The reaction [C4H9S]* + Ru(acac)2(CO)2 → [C4H9S]Ru(acac)2(CO)* + CO (Ru(acac)2(CO)2 = bis(acetylacetonato)dicarbonylruthenium) at a full inhibitor layer of butanethiol (bound by BuSH → C4H9S* + ½ H2; 5.6 per nm²) on pristine (100) surface of TiN (surface cell area 1.78 nm², p = 10 Pa) was studied in transition-state theory on r²SCAN+rVV10 (remark: not checked against measurements; from a constrained structure, not a true saddle; the final products' energy is unknown; the reference layer relaxed to a lower form; with estimated vibrations), where its lg(r_net / s⁻¹) per site, competing pathways excluded, T = 150 °C equals -75.9, its lg(r_net / s⁻¹) per site, competing pathways excluded, T = 250 °C equals -62.4 and its lg(r_net / s⁻¹) per site, competing pathways excluded, T = 350 °C equals -53.2.